Calculated properties

compound; system; method; remark; core-level N 1s binding-energy shift (relative to N bonded to 2 C and Ta in gaseous Ta(NMe2)5, the mean over its unlike such atoms) [eV]
dried amorphous SiO2, with strained, exposed Si and 1.4 free OH per nm²; "N atom (in C8H24N4Ta; bonded to 2 C and Ta; accepting an H bond from O; one of 4 alike) of reacted Ta(NMe2)5 (split into C8H24N4Ta (on O) and C2H6N (on Si)), coverage 0.69 per nm²"; PBEsol ΔSCF on r2SCAN+rVV10 geometries; "not checked against measurements; one small patch, and a learned potential made the glass; the surface is metastable, as it has a lower form; other products may be lower"; 0.60